Relaxed structures from a DFT study of Mo substituting for Rh at the coincidence interface of RhAl(110) with O-terminated α-quartz SiO2(0001)

They can include metastable forms and reference structures, such as a clean host or a free molecule. Learned potentials proposed many of the starting structures, and made any amorphous part.

A periodic cell (Al61MoO72Rh60Si30), relaxed in r2SCAN with the first 38 atoms held:
224
Lattice="0 8.4245 0 -14.8926 0 0 0.5693 0.2004 23.4122" pbc="T T T"
Al -10.177 3.389 0.026
Al -4.3 7.672 0.021
Rh -2.67 1.131 0.125
Al -13.15 7.569 0.123
Rh -14.691 1.071 0.217
Rh -8.863 1.084 0.192
Rh -11.723 1.167 0.22
Rh -5.828 1.233 0.186
Rh -11.788 5.259 0.218
Rh -14.634 5.407 0.199
Rh -8.808 5.444 0.193
Rh -5.75 5.397 0.224
Rh -2.781 5.425 0.198
Si -7.641 7.001 20.704
Si -2.621 7.114 20.727
Si -10.2 2.523 20.787
Si -0.187 2.791 20.788
Si -5.125 2.963 20.756
Si -12.622 6.789 20.821
O -1.437 8.027 21.31
O -3.936 3.695 21.536
O -11.61 2.44 21.59
O -14.025 6.661 21.62
O -8.972 6.839 21.62
O -6.437 7.47 21.654
O -1.427 2.673 21.831
O -6.325 2.757 21.832
O -9.073 2.814 21.922
O -14.063 3.468 21.922
O -3.625 6.866 21.979
O -11.574 7.216 22.04
Al -0.347 7.653 22.608
Al -12.498 3.417 22.828
Al -9.851 7.687 22.899
Al -3.614 3.521 23.243
Al -6.742 3.625 23.315
Al -0.682 3.595 23.274
Al -6.664 7.776 23.361
Al -1.294 1.232 2.143
Al -7.282 1.254 2.137
Al -4.261 1.262 2.084
Rh -2.777 3.333 2.109
Rh -14.699 3.359 2.127
Al -7.258 5.477 2.129
Al -1.302 5.463 2.116
Al -10.231 1.243 2.174
Al -13.21 1.253 2.169
Rh -11.714 3.34 2.182
Rh -8.724 3.369 2.159
Rh -5.765 3.365 2.16
Al -13.205 5.443 2.192
Al -10.237 5.471 2.167
Al -4.268 5.461 2.153
Rh -14.712 7.534 2.187
Rh -11.689 7.561 2.183
Rh -8.736 7.575 2.186
Rh -5.763 7.591 2.162
Rh -2.798 7.59 2.164
Rh -14.701 1.242 4.249
Rh -2.794 1.265 4.249
Al -13.213 3.35 4.212
Al -10.236 3.36 4.222
Al -7.244 3.364 4.228
Al -4.279 3.353 4.196
Al -1.294 3.353 4.179
Rh -2.79 5.451 4.239
Al -13.211 7.563 4.21
Al -10.215 7.57 4.247
Al -7.265 7.578 4.221
Al -4.268 7.578 4.209
Al -1.311 7.561 4.221
Rh -11.718 1.252 4.283
Rh -8.742 1.275 4.28
Rh -5.767 1.257 4.26
Rh -14.707 5.459 4.269
Rh -11.717 5.468 4.279
Rh -8.737 5.466 4.277
Rh -5.769 5.479 4.27
Al -1.302 1.24 6.345
Rh -14.704 3.35 6.3
Rh -11.725 3.365 6.332
Rh -8.748 3.37 6.346
Rh -5.775 3.362 6.35
Rh -2.799 3.357 6.297
Rh -14.7 7.567 6.319
Rh -11.728 7.572 6.336
Rh -8.742 7.583 6.347
Rh -5.779 7.575 6.34
Rh -2.8 7.564 6.306
Al -13.212 1.245 6.37
Al -4.294 1.247 6.367
Al -10.235 1.256 6.391
Al -7.251 1.254 6.394
Al -13.216 5.463 6.378
Al -10.237 5.467 6.383
Al -7.257 5.472 6.391
Al -4.282 5.465 6.363
Al -1.308 5.463 6.358
Rh -2.792 1.219 8.374
Rh 0.201 1.23 8.419
Rh -11.725 1.262 8.429
Al -4.289 3.348 8.416
Al -1.299 3.332 8.358
Al -13.231 3.356 8.422
Al -7.279 3.358 8.44
Rh -8.75 5.493 8.435
Rh -2.804 5.468 8.381
Rh 0.187 5.46 8.409
Al -10.26 7.575 8.447
Al -1.275 7.575 8.434
Rh -8.753 1.244 8.452
Rh -5.775 1.204 8.492
Al -10.258 3.361 8.458
Rh -11.73 5.45 8.45
Rh -5.776 5.499 8.487
Al -13.23 7.56 8.452
Al -7.244 7.58 8.492
Al -4.343 7.561 8.452
Rh -2.804 3.405 10.341
Rh 0.095 3.373 10.328
Rh -11.798 3.255 10.399
Rh -8.788 3.337 10.371
Rh -5.75 3.277 10.398
Rh -11.777 7.536 10.379
Rh -8.741 7.521 10.406
Rh -2.809 7.452 10.373
Rh 0.161 7.412 10.463
Al -7.313 5.457 10.626
Al -13.337 1.215 10.734
Al -4.045 1.246 10.69
Rh -1.34 1.211 10.68
Al -10.297 1.272 10.691
Al -7.293 1.335 10.829
Al -13.229 5.413 10.765
Al -4.251 5.416 10.791
Al -1.346 5.374 10.826
Al -10.222 5.476 10.752
Mo -5.736 7.585 10.983
O -9.84 0.289 12.122
O -12.641 4.471 12.188
O -7.141 4.573 12.194
O -13.421 1.444 12.46
O -10.378 5.661 12.497
Al -1.709 7.467 12.543
O -7.566 1.424 12.597
O -4.021 1.465 12.58
Al -3.936 3.298 12.633
O -4.649 5.087 12.664
O -1.43 5.636 12.697
O -5.4 7.72 12.868
O -0.205 7.952 13.193
Si -8.753 0.584 13.306
Si -11.482 4.809 13.298
Si -6.102 4.736 13.397
Si -4.364 0.276 13.614
Si -13.942 0.543 13.669
O -2.569 3.413 13.654
O -10.745 3.499 13.912
O -8.123 7.643 13.92
O -5.448 3.307 13.999
Si -1.595 4.619 13.972
O -2.953 7.836 14.013
O -12.699 8.114 14.277
O -9.519 1.296 14.544
O -0.199 4.012 14.498
O -12.204 5.54 14.547
O -6.779 5.506 14.635
O 0.319 1.422 14.873
O -4.862 0.969 14.971
Si -10.277 2.582 15.147
O -2.234 5.55 15.139
Si -7.702 6.755 15.184
Si -12.626 6.884 15.315
Si -5.326 2.455 15.424
Si -2.733 7.012 15.51
Si -0.141 2.783 15.562
O -11.588 2.211 16.023
O -9.048 6.339 15.985
O -14.074 6.723 16.028
O -6.774 2.411 16.062
O -1.599 2.581 16.228
O -9.235 3.3 16.173
O -4.182 6.967 16.152
O -6.75 7.53 16.239
O -4.208 3.124 16.362
O -1.617 7.727 16.408
O -11.535 7.175 16.462
O -13.982 3.177 16.71
Si -7.907 3.023 17.045
Si -10.07 6.97 17.082
Si -0.229 7.242 17.132
Si -5.425 7.342 17.134
Si -12.495 2.831 17.205
Si -2.82 2.95 17.204
O -7.392 4.422 17.643
O -9.582 8.424 17.579
O -11.885 4.211 17.767
O -5.134 0.322 17.87
O 0.326 8.522 17.94
O -2.513 4.333 17.977
O -0.508 6.025 18.151
O -5.545 6.145 18.197
O -2.98 1.757 18.272
O -8.107 1.997 18.268
O -12.565 1.759 18.411
O -10.149 6.024 18.398
Si -8.852 0.689 18.84
Si -6.453 4.973 18.838
Si -4.036 0.762 18.983
Si -11.082 4.858 19.001
Si -1.4 4.958 18.97
Si -13.584 0.704 19.068
O -5.539 3.785 19.417
O -0.446 3.78 19.546
O -3.29 7.843 19.452
O -7.82 8.074 19.497
O -10.184 3.744 19.724
O -12.697 7.956 19.723
O -9.901 1.147 19.99
O -7.35 5.558 20.033
O -12.133 5.438 20.102
O 0.437 1.427 20.22
O -4.716 1.478 20.239
O -2.101 5.675 20.215

A periodic cell (Al61MoO72Rh60Si30), relaxed in r2SCAN with the first 38 atoms held:
224
Lattice="0 8.4245 0 -14.8926 0 0 0.5693 0.2004 23.4122" pbc="T T T"
Al -10.177 3.389 0.026
Al -4.3 7.672 0.021
Rh -2.67 1.131 0.125
Al -13.15 7.569 0.123
Rh -14.691 1.071 0.217
Rh -8.863 1.084 0.192
Rh -11.723 1.167 0.22
Rh -5.828 1.233 0.186
Rh -11.788 5.259 0.218
Rh -14.634 5.407 0.199
Rh -8.808 5.444 0.193
Rh -5.75 5.397 0.224
Rh -2.781 5.425 0.198
Si -7.641 7.001 20.704
Si -2.621 7.114 20.727
Si -10.2 2.523 20.787
Si -0.187 2.791 20.788
Si -5.125 2.963 20.756
Si -12.622 6.789 20.821
O -1.437 8.027 21.31
O -3.936 3.695 21.536
O -11.61 2.44 21.59
O -14.025 6.661 21.62
O -8.972 6.839 21.62
O -6.437 7.47 21.654
O -1.427 2.673 21.831
O -6.325 2.757 21.832
O -9.073 2.814 21.922
O -14.063 3.468 21.922
O -3.625 6.866 21.979
O -11.574 7.216 22.04
Al -0.347 7.653 22.608
Al -12.498 3.417 22.828
Al -9.851 7.687 22.899
Al -3.614 3.521 23.243
Al -6.742 3.625 23.315
Al -0.682 3.595 23.274
Al -6.664 7.776 23.361
Al -1.288 1.237 2.14
Al -7.279 1.257 2.137
Al -4.257 1.265 2.081
Rh -2.771 3.337 2.106
Rh -14.692 3.363 2.124
Al -7.256 5.48 2.135
Al -1.297 5.467 2.115
Al -10.226 1.246 2.176
Al -13.203 1.257 2.168
Rh -11.707 3.344 2.185
Rh -8.719 3.372 2.161
Rh -5.76 3.368 2.156
Al -13.195 5.447 2.195
Al -10.23 5.474 2.174
Al -4.267 5.465 2.154
Rh -14.705 7.538 2.185
Rh -11.682 7.562 2.182
Rh -8.731 7.576 2.188
Rh -5.759 7.593 2.16
Rh -2.789 7.592 2.158
Rh -14.692 1.25 4.248
Rh -2.781 1.271 4.241
Al -13.206 3.357 4.21
Al -10.225 3.366 4.23
Al -7.236 3.371 4.23
Al -4.266 3.361 4.187
Al -1.282 3.359 4.176
Rh -2.779 5.458 4.238
Al -13.204 7.569 4.201
Al -7.257 7.58 4.225
Al -4.257 7.583 4.199
Al -1.301 7.567 4.214
Rh -11.709 1.258 4.283
Rh -8.732 1.278 4.281
Rh -5.756 1.263 4.252
Rh -14.698 5.464 4.268
Rh -11.705 5.474 4.29
Rh -8.727 5.47 4.291
Rh -5.761 5.485 4.272
Al -10.203 7.574 4.255
Al -1.291 1.251 6.344
Rh -14.695 3.362 6.305
Rh -11.728 3.368 6.327
Rh -5.742 3.372 6.326
Rh -2.778 3.363 6.291
Rh -14.692 7.575 6.313
Rh -11.734 7.585 6.327
Rh -5.75 7.586 6.323
Rh -2.781 7.575 6.299
Al -13.21 1.255 6.365
Al -10.214 1.263 6.39
Al -7.242 1.262 6.383
Al -4.268 1.259 6.352
Rh -8.735 3.382 6.355
Al -13.21 5.471 6.382
Al -10.214 5.474 6.428
Al -7.249 5.48 6.437
Al -4.262 5.473 6.366
Al -1.297 5.47 6.36
Rh -8.724 7.582 6.361
Rh -14.683 1.242 8.42
Rh -2.768 1.228 8.38
Rh -11.738 1.269 8.436
Al -10.296 3.317 8.443
Al -7.188 3.328 8.407
Al -1.29 3.338 8.373
Al -13.228 3.376 8.431
Al -4.255 3.37 8.417
Rh -11.754 5.461 8.447
Rh -2.778 5.474 8.389
Rh 0.186 5.475 8.422
Al -10.31 7.615 8.398
Al -4.293 7.565 8.428
Al -1.246 7.586 8.424
Rh -8.724 1.256 8.472
Rh -5.728 1.25 8.454
Rh -5.722 5.495 8.476
Al -13.237 7.561 8.462
Al -7.159 7.619 8.483
Mo -8.747 5.47 8.719
Rh -8.73 3.373 10.35
Rh 0.115 3.399 10.344
Rh -8.78 7.541 10.33
Rh -11.773 3.283 10.413
Rh -5.724 3.317 10.406
Rh -2.802 3.428 10.361
Rh -11.767 7.526 10.388
Rh -2.739 7.473 10.359
Rh 0.176 7.44 10.489
Rh -5.671 7.603 10.558
Al -13.309 1.237 10.715
Al -4.065 1.233 10.699
Rh -1.348 1.249 10.685
Al -10.29 1.289 10.655
Al -7.162 1.253 10.83
Al -13.228 5.43 10.783
Al -1.326 5.391 10.839
Al -7.157 5.582 10.79
Al -10.264 5.491 10.925
Al -4.227 5.508 10.894
O -9.842 0.308 12.085
O -12.635 4.49 12.209
O -7.08 4.679 12.3
O -13.364 1.457 12.446
O -4.084 1.432 12.549
O -7.618 1.489 12.532
Al -1.767 7.453 12.572
Al -3.958 3.261 12.668
O -4.553 5.091 12.714
O -1.426 5.635 12.714
O -10.391 5.686 12.653
O -5.453 7.618 12.795
O -0.207 7.997 13.039
Si -8.752 0.598 13.274
Si -11.521 4.799 13.374
Si -4.491 0.188 13.53
Si -6.013 4.832 13.476
Si -13.943 0.544 13.618
O -2.535 3.363 13.616
O -10.802 3.467 13.945
O -8.103 7.671 13.897
O -5.416 3.342 14.024
Si -1.612 4.601 13.974
O -2.989 7.821 13.994
O -12.741 8.07 14.243
O -9.516 1.292 14.524
O -0.211 4.018 14.514
O -12.278 5.495 14.618
O -6.715 5.561 14.725
O 0.284 1.405 14.816
O -4.919 0.935 14.907
O -2.294 5.524 15.125
Si -10.277 2.557 15.161
Si -7.694 6.806 15.186
Si -12.664 6.88 15.329
Si -5.327 2.415 15.41
Si -0.146 2.761 15.544
Si -2.786 7 15.485
O -9.057 6.371 15.956
O -14.113 6.752 16.037
O -11.565 2.156 16.058
O -6.775 2.412 16.054
O -4.23 6.958 16.138
O -1.591 2.557 16.233
O -9.234 3.292 16.169
O -6.793 7.597 16.275
O -4.199 3.051 16.363
O -11.552 7.194 16.449
O -1.664 7.706 16.393
O -13.967 3.13 16.679
Si -7.904 3.018 17.041
Si -10.083 6.977 17.063
Si -0.279 7.248 17.138
Si -5.45 7.362 17.135
Si -12.492 2.801 17.21
Si -2.814 2.921 17.207
O -7.4 4.416 17.65
O -9.601 8.424 17.585
O -11.901 4.188 17.772
O -5.121 0.336 17.866
O -2.523 4.314 17.974
O 0.273 8.527 17.953
O -0.536 6.022 18.149
O -5.572 6.162 18.197
O -2.951 1.744 18.297
O -8.107 1.988 18.262
O -12.586 1.742 18.422
O -10.162 6.01 18.365
Si -8.856 0.685 18.837
Si -6.46 4.976 18.839
Si -4.029 0.761 18.988
Si -11.087 4.851 18.993
Si -1.416 4.948 18.97
Si -13.613 0.692 19.071
O -5.538 3.793 19.419
O -0.45 3.777 19.543
O -3.297 7.834 19.454
O -7.824 8.07 19.494
O -10.185 3.743 19.722
O -12.718 7.943 19.713
O -9.9 1.146 19.993
O -7.355 5.554 20.04
O -12.127 5.44 20.101
O 0.429 1.42 20.235
O -4.715 1.478 20.241
O -2.11 5.669 20.218

A periodic cell (Al61MoO72Rh60Si30), relaxed in r2SCAN with the first 38 atoms held:
224
Lattice="0 8.4245 0 -14.8926 0 0 0.5693 0.2004 23.4122" pbc="T T T"
Al -10.177 3.389 0.026
Al -4.3 7.672 0.021
Rh -2.67 1.131 0.125
Al -13.15 7.569 0.123
Rh -14.691 1.071 0.217
Rh -8.863 1.084 0.192
Rh -11.723 1.167 0.22
Rh -5.828 1.233 0.186
Rh -11.788 5.259 0.218
Rh -14.634 5.407 0.199
Rh -8.808 5.444 0.193
Rh -5.75 5.397 0.224
Rh -2.781 5.425 0.198
Si -7.641 7.001 20.704
Si -2.621 7.114 20.727
Si -10.2 2.523 20.787
Si -0.187 2.791 20.788
Si -5.125 2.963 20.756
Si -12.622 6.789 20.821
O -1.437 8.027 21.31
O -3.936 3.695 21.536
O -11.61 2.44 21.59
O -14.025 6.661 21.62
O -8.972 6.839 21.62
O -6.437 7.47 21.654
O -1.427 2.673 21.831
O -6.325 2.757 21.832
O -9.073 2.814 21.922
O -14.063 3.468 21.922
O -3.625 6.866 21.979
O -11.574 7.216 22.04
Al -0.347 7.653 22.608
Al -12.498 3.417 22.828
Al -9.851 7.687 22.899
Al -3.614 3.521 23.243
Al -6.742 3.625 23.315
Al -0.682 3.595 23.274
Al -6.664 7.776 23.361
Al -1.28 1.242 2.144
Al -7.27 1.262 2.133
Al -4.245 1.271 2.081
Rh -2.758 3.344 2.117
Rh -14.682 3.366 2.132
Al -7.245 5.485 2.129
Al -1.289 5.473 2.119
Al -13.197 1.262 2.17
Al -10.219 1.251 2.172
Rh -11.698 3.349 2.186
Rh -8.709 3.377 2.158
Rh -5.746 3.373 2.157
Al -13.193 5.451 2.195
Al -10.224 5.479 2.168
Al -4.253 5.47 2.155
Rh -14.693 7.543 2.196
Rh -11.673 7.566 2.182
Rh -8.72 7.582 2.187
Rh -5.746 7.598 2.161
Rh -2.778 7.597 2.169
Rh -5.742 1.271 4.249
Al -13.186 3.364 4.22
Al -10.209 3.374 4.223
Al -7.217 3.379 4.223
Al -4.25 3.367 4.197
Al -1.266 3.367 4.188
Al -13.182 7.575 4.211
Al -10.188 7.581 4.248
Al -7.238 7.588 4.219
Al -4.244 7.59 4.206
Al -1.283 7.573 4.228
Rh -14.674 1.259 4.261
Rh -11.689 1.264 4.281
Rh -8.715 1.287 4.276
Rh -2.763 1.278 4.254
Rh -14.68 5.471 4.283
Rh -11.693 5.48 4.284
Rh -8.71 5.48 4.276
Rh -5.74 5.492 4.267
Rh -2.761 5.466 4.258
Al -4.267 1.268 6.344
Rh -14.665 3.367 6.33
Rh -11.683 3.381 6.338
Rh -8.708 3.39 6.34
Rh -5.735 3.384 6.336
Rh -2.759 3.359 6.319
Rh -14.658 7.586 6.336
Rh -11.688 7.591 6.338
Rh -8.7 7.599 6.348
Rh -5.741 7.592 6.333
Rh -2.767 7.595 6.319
Al -13.16 1.264 6.356
Al -10.185 1.275 6.389
Al -7.219 1.273 6.379
Al -1.262 1.261 6.355
Al -13.174 5.48 6.39
Al -10.193 5.484 6.386
Al -7.218 5.491 6.393
Al -4.246 5.481 6.37
Al -1.271 5.474 6.372
Rh -2.732 1.235 8.421
Rh -11.679 1.284 8.421
Rh -8.696 1.273 8.449
Rh -5.718 1.26 8.435
Al -13.172 3.38 8.428
Al -7.227 3.382 8.439
Al -4.257 3.377 8.423
Al -1.242 3.378 8.396
Rh -8.697 5.509 8.441
Rh -2.756 5.476 8.403
Al -10.204 7.597 8.435
Al -4.302 7.573 8.445
Al -1.227 7.563 8.405
Rh -14.642 1.246 8.456
Al -10.181 3.385 8.469
Rh -14.654 5.48 8.461
Rh -11.678 5.475 8.452
Rh -5.727 5.497 8.476
Al -13.159 7.578 8.466
Al -7.195 7.609 8.515
Rh -11.723 3.3 10.387
Rh -5.704 3.308 10.405
Rh -2.756 3.338 10.38
Rh 0.182 3.328 10.409
Rh -8.684 3.353 10.393
Rh -8.751 7.541 10.399
Rh -2.72 7.541 10.369
Rh -11.697 7.559 10.393
Rh 0.212 7.499 10.463
Mo -1.297 1.276 10.607
Rh -5.683 7.602 10.553
Al -4.202 1.23 10.741
Al -10.202 1.328 10.687
Al -13.149 5.488 10.75
Al -7.24 5.57 10.665
Al -13.113 1.241 10.757
Al -1.308 5.389 10.839
Al -10.146 5.475 10.791
Al -7.17 1.275 10.919
Al -4.216 5.51 10.883
O -9.823 0.313 12.12
O -12.661 4.483 12.167
O -7.061 4.66 12.194
O -13.26 1.514 12.488
O -10.398 5.661 12.528
O -4.082 1.422 12.599
O -7.564 1.455 12.647
Al -1.889 7.421 12.596
Al -3.944 3.265 12.662
O -4.56 5.102 12.7
O -0.477 8.463 12.709
O -1.335 5.701 12.783
O -5.477 7.607 12.824
Si -8.746 0.587 13.323
Si -11.502 4.779 13.295
Si -6.037 4.823 13.416
Si -14.048 0.619 13.535
Si -4.537 0.188 13.567
O -2.531 3.402 13.627
O -10.757 3.463 13.882
O -8.144 7.634 13.92
O -5.43 3.342 13.995
Si -1.599 4.621 14.005
O -3.026 7.807 14.037
O -13.063 7.88 14.078
O -9.538 1.275 14.562
O -0.209 4.016 14.551
O -12.24 5.457 14.569
O -6.77 5.514 14.672
O 0.241 1.395 14.812
O -4.956 0.938 14.943
Si -10.302 2.567 15.139
O -2.302 5.522 15.159
Si -7.719 6.757 15.187
Si -12.726 6.822 15.255
Si -5.368 2.436 15.394
Si -2.795 6.996 15.525
Si -0.191 2.745 15.565
O -11.633 2.195 15.986
O -6.823 2.443 16.023
O -9.081 6.34 15.965
O -14.101 6.646 16.087
O -1.649 2.548 16.217
O -9.289 3.296 16.184
O -4.222 6.963 16.2
O -11.561 7.281 16.277
O -6.801 7.538 16.269
O -4.249 3.076 16.359
O -1.633 7.705 16.378
O -14.031 3.071 16.725
Si -7.945 3.017 17.035
Si -10.145 6.992 17.007
Si -0.272 7.216 17.149
Si -12.525 2.781 17.196
Si -2.866 2.92 17.201
Si -5.476 7.342 17.162
O -9.65 8.418 17.575
O -7.441 4.406 17.668
O -11.961 4.168 17.776
O -5.18 0.316 17.906
O 0.29 8.501 17.945
O -2.553 4.297 17.986
O -8.126 1.962 18.237
O -0.576 6.014 18.167
O -5.59 6.135 18.212
O -3 1.726 18.269
O -10.282 6.026 18.306
O -12.559 1.7 18.39
Si -8.882 0.667 18.823
Si -6.486 4.955 18.85
Si -4.057 0.746 18.995
Si -11.131 4.838 18.982
Si -1.447 4.932 18.982
Si -13.603 0.682 19.062
O -5.554 3.771 19.414
O -0.466 3.771 19.544
O -3.3 7.829 19.451
O -7.848 8.048 19.477
O -10.204 3.743 19.708
O -12.711 7.937 19.711
O -9.903 1.146 19.991
O -12.148 5.427 20.11
O -7.364 5.543 20.057
O 0.44 1.43 20.213
O -2.129 5.658 20.231
O -4.71 1.473 20.259

A periodic cell (Al61MoO72Rh60Si30, net moment 1.6 μB), relaxed in r2SCAN with the first 38 atoms held:
224
Lattice="0 8.4245 0 -14.8926 0 0 0.5693 0.2004 23.4122" pbc="T T T"
Al -10.177 3.389 0.026
Al -4.3 7.672 0.021
Rh -2.67 1.131 0.125
Al -13.15 7.569 0.123
Rh -14.691 1.071 0.217
Rh -8.863 1.084 0.192
Rh -11.723 1.167 0.22
Rh -5.828 1.233 0.186
Rh -11.788 5.259 0.218
Rh -14.634 5.407 0.199
Rh -8.808 5.444 0.193
Rh -5.75 5.397 0.224
Rh -2.781 5.425 0.198
Si -7.641 7.001 20.704
Si -2.621 7.114 20.727
Si -10.2 2.523 20.787
Si -0.187 2.791 20.788
Si -5.125 2.963 20.756
Si -12.622 6.789 20.821
O -1.437 8.027 21.31
O -3.936 3.695 21.536
O -11.61 2.44 21.59
O -14.025 6.661 21.62
O -8.972 6.839 21.62
O -6.437 7.47 21.654
O -1.427 2.673 21.831
O -6.325 2.757 21.832
O -9.073 2.814 21.922
O -14.063 3.468 21.922
O -3.625 6.866 21.979
O -11.574 7.216 22.04
Al -0.347 7.653 22.608
Al -12.498 3.417 22.828
Al -9.851 7.687 22.899
Al -3.614 3.521 23.243
Al -6.742 3.625 23.315
Al -0.682 3.595 23.274
Al -6.664 7.776 23.361
Al -7.275 1.269 2.137
Al -4.254 1.277 2.082
Al -1.286 1.25 2.143
Rh -2.767 3.347 2.11
Rh -14.688 3.374 2.129
Al -7.253 5.492 2.13
Al -1.294 5.479 2.116
Al -13.201 1.272 2.169
Al -10.224 1.261 2.175
Rh -11.705 3.357 2.186
Rh -8.717 3.383 2.159
Rh -5.755 3.378 2.156
Al -13.197 5.46 2.195
Al -10.229 5.488 2.169
Al -4.261 5.476 2.153
Rh -14.701 7.55 2.185
Rh -11.68 7.575 2.183
Rh -8.728 7.59 2.186
Rh -5.756 7.604 2.16
Rh -2.788 7.603 2.16
Rh -14.686 1.271 4.248
Rh -2.779 1.289 4.247
Al -13.198 3.379 4.219
Al -10.222 3.388 4.226
Al -7.229 3.389 4.223
Al -4.264 3.377 4.196
Al -1.279 3.378 4.183
Rh -2.776 5.473 4.239
Al -13.193 7.589 4.205
Al -10.195 7.596 4.249
Al -7.252 7.601 4.224
Al -4.26 7.6 4.201
Al -1.298 7.585 4.213
Rh -11.7 1.281 4.285
Rh -8.727 1.299 4.281
Rh -5.753 1.281 4.254
Rh -14.692 5.486 4.271
Rh -11.703 5.495 4.286
Rh -8.723 5.492 4.279
Rh -5.756 5.502 4.265
Al -1.283 1.28 6.346
Rh -14.684 3.396 6.312
Rh -11.701 3.408 6.346
Rh -8.725 3.408 6.341
Rh -5.756 3.396 6.335
Rh -2.779 3.386 6.303
Rh -14.678 7.604 6.295
Rh -11.7 7.612 6.333
Rh -5.76 7.607 6.335
Rh -2.789 7.593 6.289
Al -13.179 1.292 6.358
Al -10.204 1.293 6.399
Al -7.234 1.287 6.391
Al -4.274 1.28 6.363
Al -13.204 5.503 6.393
Al -10.211 5.508 6.394
Al -7.237 5.508 6.396
Al -4.265 5.494 6.363
Al -1.286 5.492 6.366
Rh -8.72 7.616 6.356
Rh -14.638 1.237 8.385
Rh -2.783 1.247 8.379
Rh -11.685 1.313 8.438
Al -13.212 3.415 8.426
Al -7.249 3.398 8.443
Al -4.282 3.385 8.415
Al -1.279 3.357 8.376
Rh -8.722 5.534 8.449
Rh -2.786 5.49 8.383
Al -13.188 7.615 8.414
Al -1.293 7.615 8.357
Rh -8.718 1.29 8.459
Rh -5.749 1.276 8.458
Al -10.191 3.411 8.457
Rh -11.705 5.516 8.465
Rh -5.751 5.514 8.473
Rh 0.196 5.585 8.457
Al -10.247 7.622 8.465
Al -7.211 7.626 8.517
Al -4.307 7.594 8.451
Rh -2.831 3.423 10.349
Rh 0.124 3.481 10.325
Rh -11.704 3.344 10.384
Rh -5.736 3.318 10.411
Rh -8.712 3.369 10.393
Rh -2.715 7.474 10.379
Rh -11.879 7.611 10.415
Rh -8.769 7.566 10.4
Rh -1.2 1.259 10.621
Rh -5.696 7.609 10.556
Al -4.08 1.213 10.695
Al -10.241 1.33 10.704
Al -7.256 5.576 10.666
Mo 0.126 7.682 10.672
Al -13.201 1.464 10.799
Al -13.164 5.415 10.779
Al -10.175 5.541 10.79
Al -7.175 1.295 10.91
Al -1.396 5.359 10.875
Al -4.256 5.515 10.884
O -9.83 0.325 12.13
O -12.585 4.465 12.202
O -7.091 4.657 12.194
O -4.052 1.404 12.549
O -13.351 1.53 12.545
O -10.343 5.682 12.538
O -7.555 1.446 12.638
Al -3.98 3.251 12.639
Al -1.833 7.39 12.631
O -4.589 5.091 12.698
O -1.446 5.605 12.773
O -5.452 7.607 12.809
O -0.155 7.943 12.879
Si -8.739 0.587 13.322
Si -11.441 4.808 13.32
Si -6.061 4.805 13.414
Si -4.499 0.185 13.539
Si -13.959 0.532 13.616
O -2.602 3.35 13.659
O -10.704 3.499 13.925
O -8.14 7.63 13.918
O -5.459 3.321 13.983
Si -1.646 4.556 14.017
O -2.985 7.805 14.034
O -12.776 8.061 14.256
O -0.242 3.941 14.519
O -9.506 1.283 14.57
O -12.198 5.515 14.567
O -6.777 5.506 14.673
O 0.126 1.292 14.793
O -4.919 0.939 14.914
Si -10.262 2.572 15.16
O -2.293 5.499 15.174
Si -7.716 6.757 15.187
Si -12.652 6.855 15.319
Si -5.352 2.424 15.386
Si -0.205 2.678 15.541
Si -2.784 6.976 15.526
O -11.585 2.188 16.011
O -6.797 2.407 16.04
O -9.073 6.339 15.976
O -14.104 6.69 16.022
O -1.645 2.526 16.243
O -9.251 3.297 16.206
O -4.225 6.954 16.174
O -6.793 7.539 16.265
O -4.239 3.077 16.352
O -11.562 7.198 16.449
O -1.643 7.686 16.403
O -14.002 3.02 16.657
Si -7.907 3.012 17.049
Si -10.096 6.966 17.071
Si -0.255 7.214 17.133
Si -12.509 2.781 17.19
Si -2.863 2.926 17.209
Si -5.463 7.346 17.151
O -9.608 8.41 17.594
O -7.397 4.409 17.655
O -11.964 4.183 17.769
O -5.159 0.323 17.884
O 0.308 8.494 17.938
O -2.541 4.312 17.975
O -0.526 5.995 18.146
O -5.571 6.152 18.219
O -3.005 1.751 18.297
O -8.102 1.976 18.265
O -12.561 1.718 18.402
O -10.197 5.993 18.365
Si -8.858 0.678 18.841
Si -6.465 4.967 18.85
Si -4.059 0.752 18.997
Si -11.124 4.833 18.985
Si -1.426 4.938 18.968
Si -13.599 0.686 19.062
O -5.538 3.783 19.417
O -0.461 3.769 19.541
O -3.303 7.836 19.456
O -7.823 8.06 19.489
O -10.21 3.726 19.702
O -12.705 7.945 19.718
O -9.894 1.141 20.001
O -7.359 5.547 20.05
O -12.146 5.43 20.104
O 0.434 1.427 20.212
O -2.111 5.671 20.213
O -4.729 1.468 20.258
